formula  space group  system  method  remark  result
V2W5  -  (001) film, about 14 Å thick ({310} on the underlying cubic axes)  DFT (r2SCAN)  -  density of states N(E) averaged over approximately E_F ± 0.2 eV 0.615 states/eV per atom
La2AuGe  P4/mmm, no. 123  (110) surface plane, 5.1 Å film  BLYP  -  density of states N(E) averaged over approximately E_F ± 0.2 eV 1.153 states/eV per atom
LaNiAgSi2  P4/nmm  -  hybrid DFT (HSE06)  -  density of states N(E) averaged over approximately E_F ± 0.2 eV 0.264 states/eV per atom
LaIrZn  -  (11-20) film, about 11 Å thick  N12  -  density of states N(E) averaged over approximately E_F ± 0.2 eV 0.453 states/eV per atom
Sc5Ru4Au  P4/mmm  (110) surface, 4.5 Å film  DFT-PBEsol  doubtful  density of states N(E) averaged over approximately E_F ± 0.2 eV 0.695 states/eV per atom
ThCr2Si2-type BaRu2As2  I4/mmm  (101) surface, 7.8 Å film  vdW-DF  -  density of states N(E) averaged over approximately E_F ± 0.2 eV 0.904 states/eV per atom
Ag9Cu  P4/m, no. 83  -  hybrid DFT (HSE06)  -  density of states N(E) averaged over approximately E_F ± 0.2 eV 0.236 states/eV per atom
Ca2Rh  Fm-3m, no. 225  -  optB86b-vdW  -  density of states N(E) averaged over approximately E_F ± 0.2 eV 0.806 states/eV per atom; mean Fermi velocity ⟨v_F⟩ 3.816 10⁵ m/s
Ti6N5  C2/m, no. 12  (110) surface plane, 8.5 Å film  HISS  -  density of states N(E) averaged over approximately E_F ± 0.2 eV 0.381 states/eV per atom
GdFe2B2  I4/mmm, no. 139  (100) surface plane, 3.6 Å film  HISS  -  density of states N(E) averaged over approximately E_F ± 0.2 eV 0.366 states/eV per atom; degree of spin polarisation around E_F 39.98 %; largest local spin magnetic moment μ_spin 7.002 μB
PdNi2Au3Sn6  P-3m1  (10-10) surface, 7.1 Å film  HSEsol  -  density of states N(E) averaged over approximately E_F ± 0.2 eV 0.443 states/eV per atom
Pt4Au  -  (101) film, about 10 Å thick ({531} on the underlying cubic axes), with Cu for the outermost Pt  DFT (r2SCAN)  -  density of states N(E) averaged over approximately E_F ± 0.2 eV 1.075 states/eV per atom
Au2Cu2Sn  P4/mbm, no. 127  (100) surface plane, 3.5 Å film  SG4  doubtful  density of states N(E) averaged over approximately E_F ± 0.2 eV 0.340 states/eV per atom
TaAl6  I4/mmm  -  DFT (r2SCAN)  -  density of states N(E) averaged over approximately E_F ± 0.2 eV 0.333 states/eV per atom
MgSc3Au2  P4/mmm, no. 123  -  r²SCAN+SOC  -  density of states N(E) averaged over approximately E_F ± 0.2 eV 0.758 states/eV per atom
Zr2CuZn6  P-3m1, no. 164  -  r²SCAN+SOC  -  density of states N(E) averaged over approximately E_F ± 0.2 eV 0.532 states/eV per atom
Sc5AuCu4  P4/mmm, no. 123  -  DFT-PBEsol  -  density of states N(E) averaged over approximately E_F ± 0.2 eV 0.728 states/eV per atom; Hill shear modulus 44.03 GPa; Hill-averaged Young's modulus 115.4 GPa; elastic stiffness coefficient c11 147.4 GPa; elastic stiffness coefficient c12 74.03 GPa; elastic stiffness coefficient c13 81.88 GPa
YRu2GeSi  I4mm  (100) surface, 8.3 Å film  DFT (r2SCAN)  -  density of states N(E) averaged over approximately E_F ± 0.2 eV 0.719 states/eV per atom
MgAg8Sn2  C2/m, no. 12  (110) surface plane, 11.8 Å film  r²SCAN+rVV10  -  density of states N(E) averaged over approximately E_F ± 0.2 eV 0.328 states/eV per atom
YPo  Fm-3m  (10-10) surface, 7.6 Å film  r²SCAN+D3(BJ)-ATM+SOC  -  density of states N(E) averaged over approximately E_F ± 0.2 eV 0.639 states/eV per atom
NiAuSn2  Pmmn, no. 59  (100) surface plane, 7.7 Å film  SCAN+rVV10  -  density of states N(E) averaged over approximately E_F ± 0.2 eV 0.516 states/eV per atom
Hf2Te3  R-3  (10-10) surface, 7.9 Å film  hybrid DFT (HSE06)  -  density of states N(E) averaged over approximately E_F ± 0.2 eV 0.276 states/eV per atom
ZrTa3Ga2  Fmm2, no. 42  (110) surface plane, 4.5 Å film  HISS  -  density of states N(E) averaged over approximately E_F ± 0.2 eV 0.541 states/eV per atom
NbRhNi2  Pmmn, no. 59  (001) surface plane, 4.6 Å film  DFT-PBEsol  -  density of states N(E) averaged over approximately E_F ± 0.2 eV 0.788 states/eV per atom
ScTi2N2  Immm, no. 71  (010) surface plane, 4.1 Å film  MS1  -  density of states N(E) averaged over approximately E_F ± 0.2 eV 0.707 states/eV per atom
W5Ag2  C2/m  -  hybrid DFT (HSE06)  -  density of states N(E) averaged over approximately E_F ± 0.2 eV 0.399 states/eV per atom
ScPt2In  -  (110) film, about 9 Å thick  DFT (LDA)  -  density of states N(E) averaged over approximately E_F ± 0.2 eV 0.414 states/eV per atom
VPd2NiGe2  P21/m  (100) surface, 18.6 Å film  hybrid DFT (HSE06)  -  density of states N(E) averaged over approximately E_F ± 0.2 eV 0.419 states/eV per atom
DyTiGe  -  (001) film, about 8 Å thick, with Er for the outermost Dy  DFT-PBEsol  -  density of states N(E) averaged over approximately E_F ± 0.2 eV 3.129 states/eV per atom; degree of spin polarisation around E_F -67.20 %; largest local spin magnetic moment μ_spin 2.487 μB
Sc4Rh3Cu  P4/mmm  (110) surface, 9.0 Å film  DFT-PBEsol  -  density of states N(E) averaged over approximately E_F ± 0.2 eV 0.677 states/eV per atom
VCuAl  -  (001) film, about 8 Å thick  HISS  -  density of states N(E) averaged over approximately E_F ± 0.2 eV 0.369 states/eV per atom
Mo2Si3Ge  Amm2  -  DFT-PBEsol  -  density of states N(E) averaged over approximately E_F ± 0.2 eV 0.099 states/eV per atom